DFT results

## ordered AlP0.2As0.4Sb0.4 [Cm, No. 8], uniaxial ε_[001] = +2.4%, ε_⊥ = 0
PBE results
mean nearest-neighbour (NN) spacing: 2.509 angstrom
distance from antimony to the closest atom in its first coordination shell: 2.655 angstrom
longest center-to-vertex distance in the Sb coordination polyhedron: 2.723 angstrom

## HfTiO4 [Pc], on the lattice of HfZrO4
PBEsol results
mean nearest-neighbour (NN) spacing: 1.922 angstrom
⟨d⟩ from the Ti site to its 7 NNs: 2.163 angstrom

## cadmium tin oxide CdSnO2 [P4/nmm, No. 129], using the MgSnO2 cell parameters
PBE+D3(BJ) results
mean nearest-neighbour (NN) spacing: 2.212 angstrom
⟨d⟩ from the Cd site to its 4 NNs: 2.203 angstrom

## barium zirconium titanium oxide Ba3ZrTi2O9 [Amm2, No. 38], (100)-plane biaxial strain: +3%, cell clamped out of plane
PBE results
mean nearest-neighbour (NN) spacing: 2.117 angstrom
distance from barium to the closest atom in its first coordination shell: 2.791 angstrom
longest center-to-vertex distance in the Ba coordination polyhedron: 3.349 angstrom

## LiMg2 intermetallic [P-3m1, No. 164], uniaxial ε_[11-20] = +2.25%, ε_⊥ = 0
PBEsol results
mean nearest-neighbour (NN) spacing: 3.092 angstrom
distance from lithium to the closest atom in its first coordination shell: 3.050 angstrom
longest center-to-vertex distance in the Li coordination polyhedron: 3.219 angstrom

## barium zirconium tin oxide Ba2ZrSnO6 [Cmmm, No. 65], using the Pb2ZrSnO6 cell parameters
PBEsol results
mean nearest-neighbour (NN) spacing: 2.227 angstrom
⟨d⟩ from the Ba site to its 4 NNs: 2.910 angstrom

## TiTa intermetallic [Cmmm, No. 65], using the TiW cell parameters
LDA results
mean nearest-neighbour (NN) spacing: 2.675 angstrom
⟨d⟩ from the Ta site to its 8 NNs: 2.708 angstrom

## fluorite-type CoSi2 [Fm-3m], +3% uniaxial strain along [111], other dimensions held
PBE results
mean nearest-neighbour (NN) spacing: 2.339 angstrom
distance from cobalt to the closest atom in its first coordination shell: 2.339 angstrom
longest center-to-vertex distance in the Co coordination polyhedron: 2.361 angstrom

## ordered Mg0.5Hg0.5S [R3m, No. 160], (0001)-plane biaxial strain: -3.6%, cell clamped out of plane
PBEsol results
mean nearest-neighbour (NN) spacing: 2.413 angstrom
distance from sulfur to the closest atom in its first coordination shell: 2.391 angstrom
longest center-to-vertex distance in the S coordination polyhedron: 2.487 angstrom

## ordered In0.5Ga0.5N [Pmn21, No. 31], uniaxial ε_[010] = +2%, ε_⊥ = 0
PBE results
mean nearest-neighbour (NN) spacing: 2.030 angstrom
distance from gallium to the closest atom in its first coordination shell: 1.970 angstrom
longest center-to-vertex distance in the Ga coordination polyhedron: 2.036 angstrom

## niobium zirconium nitride NbZr3N4 [Cmmm, No. 65], [001]–[100] shear strain: +6.75%
PBE results
mean nearest-neighbour (NN) spacing: 2.196 angstrom
distance from zirconium to the closest atom in its first coordination shell: 2.199 angstrom
longest center-to-vertex distance in the Zr coordination polyhedron: 2.358 angstrom

## Cr4S3Se3 [R3], +1.6% uniaxial strain along [0001], other dimensions held
r2SCAN results
mean nearest-neighbour (NN) spacing: 2.443 angstrom
distance from selenium to the closest atom in its first coordination shell: 2.501 angstrom
longest center-to-vertex distance in the Se coordination polyhedron: 2.554 angstrom

## 15R-carborundum, [0001]–[11-20] shear strain: +2.25%
PBEsol results
mean nearest-neighbour (NN) spacing: 1.880 angstrom
distance from silicon to the closest atom in its first coordination shell: 1.879 angstrom
longest center-to-vertex distance in the Si coordination polyhedron: 1.895 angstrom

## RhCu2 intermetallic [I4/mmm, No. 139], using the CoCu2 cell parameters
PBE results
mean nearest-neighbour (NN) spacing: 2.493 angstrom
⟨d⟩ from the Rh site to its 12 NNs: 2.570 angstrom

## beta-tritin tetranitride, (0001)-plane biaxial strain: -3%, cell clamped out of plane
r2SCAN results
mean nearest-neighbour (NN) spacing: 1.999 angstrom
distance from nitrogen to the closest atom in its first coordination shell: 1.990 angstrom
longest center-to-vertex distance in the N coordination polyhedron: 2.037 angstrom

## niobium tungsten selenide NbW3Se8, 2D sheet, using the NbW3S8 cell parameters
PBEsol results
mean nearest-neighbour (NN) spacing: 2.517 angstrom
geometric thickness (center to center of the outermost atoms): 3.503 angstrom
⟨d⟩ from the Se site to its 3 NNs: 2.523 angstrom